Computed values

amorphous Ti67Al23B10; DFT-r2SCAN (remark: a learned potential made the glass); density ρ: 4.146 g/cm³; average coordination number: 11.9; average bond distance: 2.798 Å; energy of formation ΔE$_{f}$: -0.186 eV atom⁻¹